First-principles data

| Crystal | System | Functional | Remark | Result |
|---|---|---|---|---|
| freestanding (111)-oriented ZrO2 thin film 5 cation layers thick, cut from the ferroelectric orthorhombic Pca2_1 phase | bulk P along [001], 2 surface oxygen per face per 46 Å² cell replaced, each by 2 fluorine atoms | r²SCAN+rVV10 | not checked against measurements; it may have no barrier to the lower form; only metastable | mean d(M–O_3c) at the P⁺ surface 2.13 Å; avg. Bader charge of O (CN = 3, +P surface) -1.33 e; mean d(M–O_4c) at the P⁺ surface 2.22 Å; avg. Bader charge of O (CN = 4, +P surface) -1.36 e |
| freestanding (112)-oriented tetragonal HfO2 (P42/nmc) thin film with a thickness of 8 cation layers | Miller indices referred to a 3.6 × 3.6 × 5.2 Å cell, 3 H2O adsorbed per 36 Å² surface cell on each side | r²SCAN+rVV10 | not checked against measurements; it may have no barrier to the lower form; only metastable | mean cation–O bond length for 3-coordinate O at the surface 2.06 Å; mean Bader charge q_B of μ_3-O at the surface -1.31 e; average M–OH bond length for surface OH coordinated to 1 cation 2.00 Å; mean Bader charge q_B of surface OH ligands bound to 1 metal centre -0.67 e; average bond length of surface OH bridging 2 metal atoms 2.16 Å; Bader group charge averaged over surface OH species with 2-fold cation coordination -0.68 e |
| unsupported 8-cation-layer Hf0.5Zr0.5O2 (110) slab cleaved from the monoclinic P21/c phase | Hf and Zr on alternating planes, each surface covered with 4 H2O per 38 Å² cell | r²SCAN+rVV10 | not checked against measurements; some molecules are loosely bound and turn easily; sensitive to the arrangement of H | average metal–oxygen bond distance for O bonded to 3 cations on the side with the lower vacuum level 2.08 Å; mean net Bader charge of O with 3 nearest-neighbor cations at the face with the lower E_vac -1.30 e; average bond distance d_avg on the lower-vacuum-level face for OH coordinated by 1 cation 2.14 Å; average Bader charge q(OH) at sites with 1 nearest-neighbour cation on the face of lower vacuum level -0.70 e; average bond length of OH bonded to 2 cations on the surface with the lower vacuum level 2.17 Å; average Bader charge of OH bonded to 2 cations on the surface with the lower vacuum level -0.70 e |
| unsupported w-ZnO(0001) film (P6_3mc, 6 cation layers) | bare, faces named by its polarization as cut | r²SCAN+rVV10 | not checked against measurements; the film left that phase as it relaxed, and what it became depends on the search | mean d(M–O_3c) at the P⁺ surface 1.87 Å; avg. Bader charge of O (CN = 3, +P surface) -1.26 e |
| unsupported (100) thin film of β-phase (C2/m) Ga2O3 with a thickness of 2 cation layers | indexing cell: 12.2 × 3.0 × 5.8 Å, adsorbates: none | r²SCAN+rVV10 | not checked against measurements | mean cation–O bond length for 3-coordinate O at the surface 1.94 Å; mean Bader charge q_B of μ_3-O at the surface -1.27 e |
| free-standing α-Al2O3(01-12) slab (corundum, R-3c) with 8 cation layers | 4.8 × 4.8 × 13.0 Å cell setting, +2% equibiaxial strain, adsorbate-free | r²SCAN+rVV10 | not checked against measurements | mean cation–O bond length for 3-coordinate O at the surface 1.85 Å; mean Bader charge q_B of μ_3-O at the surface -1.65 e; mean cation–O bond length for 4-coordinate O at the surface 1.96 Å; mean Bader charge q_B of μ_4-O at the surface -1.68 e |
| a free-standing (112) film of 6 cation layers cut from anatase (I41/amd) TiO2 | with 1 × (O replaced by 2 F) on each face per 29 Å² cell | r²SCAN+rVV10 | not checked against measurements | mean cation–O bond length for 3-coordinate O at the surface 1.95 Å; mean Bader charge q_B of μ_3-O at the surface -1.17 e |